DFT results

Compound & Case & Theory & Remark & Result \\
\hline
tetragonal ZrO$_{2}$:Ti (P42/nmc, Ti at 12.5% of cations) & unstressed, disorder represented by a single Zr$_{28}$Ti$_{4}$O$_{64}$ quasirandom cell & r2SCAN+rVV10 & - & crystal volume per cation-sublattice site 33.48 Å^3 \\
antipolar Pbca phase of HfO$_{2}$ & in-plane lattice fixed to the polar phase's (101) plane at -2% biaxial strain, most stable orientation of this phase & r2SCAN+rVV10 & - & crystal volume per cation-sublattice site 32.24 Å^3; σ$_{∥}$ (mean in-plane stress, tensile positive) -7.5 GPa \\
silicon-doped o-Hf$_{0.5}$Zr$_{0.5}$O$_{2}$ (Pbcn), dopant content 12.5% of cation sites & unstressed, disorder represented by a single Hf$_{14}$Zr$_{14}$Si$_{4}$O$_{64}$ quasirandom cell & r2SCAN+rVV10 & - & crystal volume per cation-sublattice site 33.15 Å^3 \\
tetragonal Hf$_{0.5}$Zr$_{0.5}$O$_{2}$ in P42/nmc with Si at 6.25% of the cation sites and uncompensated O vacancies at 1.56% of the O sites & unstressed, disorder represented by a single Hf$_{15}$Zr$_{15}$Si$_{2}$O$_{63}$ quasirandom cell & r2SCAN+rVV10 & the tetragonal cell is distorted, and is tetragonal only on average & crystal volume per cation-sublattice site 33.03 Å^3 \\
AlN (wurtzite), B content 6.25% of cation sites & zero stress, one Al$_{45}$B$_{3}$N$_{48}$ SQS supercell, coherent switching path through the planar layered-hexagonal structure & r2SCAN+rVV10 & - & transition-state volume per cation 19.10 Å^3; lattice parameter ratio c/a of the transition-state structure 1.316; calculated bandgap energy (at the transition state) 3.69 eV \\
antipolar orthorhombic (Pbca) Hf$_{0.5}$Zr$_{0.5}$O$_{2}$ co-doped with 12.5 cat.% La and 12.5 cat.% Nb & unstressed, disorder represented by a single Hf$_{12}$Zr$_{12}$La$_{4}$Nb$_{4}$O$_{64}$ quasirandom cell & r2SCAN+rVV10 & - & crystal volume per cation-sublattice site 34.41 Å^3 \\
GaN (wurtzite), Dy content 25% of cation sites & unstressed, disorder represented by a single Ga$_{36}$Dy$_{12}$N$_{48}$ quasirandom cell & r2SCAN+rVV10 & - & crystal volume per cation-sublattice site 25.49 Å^3; axial ratio 1.582; average internal structural parameter u 0.3852 \\
ZrO$_{2}$ (polar orthorhombic, Pca2_1) with La on 6.25% of cation sites and O-site vacancies of which 1.56% of O sites are compensating and 3.12% uncompensated & unstressed, disorder represented by a single Zr$_{30}$La$_{2}$O$_{61}$ quasirandom cell & r2SCAN+rVV10 & - & crystal volume per cation-sublattice site 34.39 Å^3; mean polar displacement of the anions from their fluorite sites 0.281 angstrom \\
Pca2₁ ZrO$_{2}$ with 3.12% Ca on cation sites, compensated by vacancies on 1.56% of O sites & (111) film, -3% epitaxial strain, one Zr$_{31}$CaO$_{63}$ SQS supercell & r2SCAN+rVV10 & - & crystal volume per cation-sublattice site 32.96 Å^3; mean polar displacement of the anions from their fluorite sites 0.289 angstrom; σ$_{∥}$ (mean in-plane stress, tensile positive) -12.1 GPa \\
polar orthorhombic (Pca21) ZrO$_{2}$ with Ce on 6.25% of the cation sites & (001) film, -1% epitaxial strain, one Zr$_{30}$Ce$_{2}$O$_{64}$ SQS supercell & r2SCAN+rVV10 & - & crystal volume per cation-sublattice site 33.92 Å^3; mean polar displacement of the anions from their fluorite sites 0.287 angstrom; σ$_{∥}$ (mean in-plane stress, tensile positive) -4.6 GPa \\
antipolar orthorhombic (Pbca) HfO$_{2}$ co-doped with 12.5 cat.% In and 12.5 cat.% Ta & unstressed, disorder represented by a single Hf$_{24}$In$_{4}$Ta$_{4}$O$_{64}$ quasirandom cell & r2SCAN+rVV10 & - & crystal volume per cation-sublattice site 32.79 Å^3 \\
P42/nmc tetragonal ZrO$_{2}$, Tm on 18.8% of cation sites, compensating O vacancies on 4.69% of O sites & unstressed, disorder represented by a single Zr$_{26}$Tm$_{6}$O$_{61}$ quasirandom cell & r2SCAN+rVV10 & nearer to cubic than to tetragonal & crystal volume per cation-sublattice site 33.82 Å^3 \\
NaCl-type Al$_{0.67}$Sc$_{0.33}$N with Si on 18.8% of cation sites, compensated by 6.25% cation-site vacancies & unstressed, disorder represented by a single Al$_{20}$Sc$_{16}$Si$_{9}$N$_{48}$ quasirandom cell & r2SCAN+rVV10 & - & crystal volume per cation-sublattice site 18.69 Å^3 \\
polar Pca2₁ phase of Hf$_{0.5}$Zr$_{0.5}$O$_{2}$ with 3.12 cat.% Gd and 3.12 cat.% Ta & stress-free, single Hf$_{15}$Zr$_{15}$GdTaO$_{64}$ special quasirandom structure, lowest-barrier path found without constraints for polarization reversal in 32 formula units & r2SCAN+rVV10 & 4f levels left out & transition-state volume per cation 33.61 Å^3; calculated bandgap energy (at the transition state) 4.42 eV \\
wurtzite ZnO doped with Al (12.5% of cation sites), charge-compensated by cation vacancies (6.25% of cation sites) & unstressed, disorder represented by a single Zn$_{39}$Al$_{6}$O$_{48}$ quasirandom cell & r2SCAN+rVV10 & - & crystal volume per cation-sublattice site 22.86 Å^3; axial ratio 1.604; average internal structural parameter u 0.3824 \\
ZnO (wurtzite), Cd content 41.7% of cation sites & unstressed, disorder represented by a single Zn$_{28}$Cd$_{20}$O$_{48}$ quasirandom cell & r2SCAN+rVV10 & - & crystal volume per cation-sublattice site 26.67 Å^3; axial ratio 1.595; average internal structural parameter u 0.3827 \\